PBEsol predicts that trigonal calcium tin telluride Ca₂SnTe₃ [P3̄m1] has a lowest optical phonon at the zone centre (negative if imaginary) of 60.59 cm⁻¹.

PBEsol predicts that tetragonal Sc₃Ir₂Ag intermetallic [P4/mmm] has a lowest optical phonon at the zone centre (negative if imaginary) of 76.95 cm⁻¹.

PET-MAD-S 1.6 (machine-learned potential) predicts that Ti3MoWAl [I4/mmm] has a lowest optical phonon at the zone centre (negative if imaginary) of 93.91 cm⁻¹.

MACE-MPA-0 (machine-learned potential) predicts that Ti2W2CN [Imm2] (remark: doubtful: it relaxed to a cell whose proportions differ from the given one's by over 8%) has a lowest optical phonon at the zone centre (negative if imaginary) of 79.68 cm⁻¹.

PET-OMAD-S (machine-learned potential) gives monoclinic Pb₂Zn₂STe₂Se [Pm] a lowest optical phonon at the zone centre (negative if imaginary) of 25.59 cm⁻¹.

GFN1-xTB (tight binding) gives tetragonal ordered Ge₀.₂Si₀.₈ [I4̄m2] (under 0.5 GPa) a lowest optical phonon at the zone centre (negative if imaginary) of 73.74 cm⁻¹.

PBEsol gives tetragonal Cs₂K₂Mg₄SbAs₃ [I4mm] (-1.5% equibiaxial strain in (001)) a lowest optical phonon at the zone centre (negative if imaginary) of 51.41 cm⁻¹.

HSE06 predicts that tetragonal Cd₂HfZn₃ intermetallic [P4/mmm] (at the lattice parameters of Mg₂HfZn₃) has a lowest optical phonon at the zone centre (negative if imaginary) of 63.22 cm⁻¹.